DFT results

When monoclinic Ba3Hf2MoO9 (C2/m) is calculated with r²SCAN+U, the elastic constant (C46) is 23.7 GPa. When monoclinic Ba6RhN (C2/m) is calculated with r²SCAN+rVV10, the elastic constant (C46) is -3.0 GPa.